First-principles data

[harmonic transition-state theory on RPBE//rev-vdW-DF2] reaction Mo(NH)* → Mo* + NH* on Mo/N-terminated β-Mo2N(001) (remark: the saddle has no imaginary mode on a rigid slab; the barrier may be too low, as DFT didn't follow the whole path): log10 of the reverse rate constant in s⁻¹ at 300 °C, per site at unit coverages = 4.9
[r2SCAN-D4//ωB97X-D3(BJ)] gas-phase dissociative electron attachment e⁻ + CuH(hfac) → CuH⁻ + hfac, hfac: hexafluoroacetylacetonato (remark: not checked against measurements): 0 K thermochemical threshold energy = 2.55 eV
[LC-ωPBE-D3(BJ)/SMD//B3LYP-D4 with no outer waters] substitution of C2H4NO2⁻ for H2O in aqueous [Fe(H2O)6]³⁺ to form [Fe(C2H5NO2)(OH)(H2O)4]²⁺, ligand, in any protonation state: glycinate (remark: the same calculation in ωB97M-V/SMD missed its lab check; the method's mean absolute error on like measurements is 8.8 log units): decadic logarithm of the complexation constant at 25 °C = 25.6
[B3LYP-D4/C-PCM with no outer waters] [Bi(C3H4N2)(OH)(H2O)5]²⁺ dissolved in water, distorted pentagonal bipyramidal, singlet, ligand bound by 1 ring N, protonated at ring N; ligand, in any protonation state: imidazole: bond distance between the bismuth centre and the N donor in the ligand ring = 2.395 angstrom, Bi–O distance to the hydroxido ligand = 2.140 angstrom, length of the shortest Bi–OH₂ bond = 2.509 angstrom, maximum Bi–O distance to coordinated water = 2.820 angstrom